First-principles data

formula	space group	case	theory	result
Zr6N2O	P-31m	-	rMS-RPBEl	D(E) averaged from about 0.2 eV below to about 0.2 eV above EF 0.794 states/eV per atom
Zr8Ni3Ge	P422	-	PET-OMat-S (machine-learned potential)	cell volume per atom 18.9 A^3/atom
SrNiSn3	I4mm	-	DFT-PBEsol	D(E) averaged from about 0.2 eV below to about 0.2 eV above EF 0.339 states/eV per atom; orientationally averaged unscreened plasma frequency 4.293 eV; intraband plasma frequency ωp (E ∥ ab) 4.538 eV; ħω_p,c 3.756 eV; direction-averaged ρλ 19.14 10⁻¹⁶ Ω m²; in-plane ρλ product 17.57 10⁻¹⁶ Ω m²
LaThN2I	P21/m	at 3 GPa	DFT-PBEsol	cell volume per atom 23.6 A^3/atom
Ni3Sn4	C2/m	+1.2% shear strain between [010] and [100]	DFT-r2SCAN	mean distance to the closest neighbouring atom 2.582 angstrom; shortest bond length from Sn to its first coordination sphere 2.533 angstrom; longest Sn–X distance (X = first-shell neighbor) 2.945 angstrom
MoPt2Al	P4/mmm	-	RPA@r²SCAN	ΔHf -0.62 eV atom⁻¹
Pb2Ge2SeTe3	R-3m	-	B3LYP	calculated minimum vertical band gap 1.089 eV
MgCuCd2Se4	I-42m	-	HISS	cell volume per atom 25.7 A^3/atom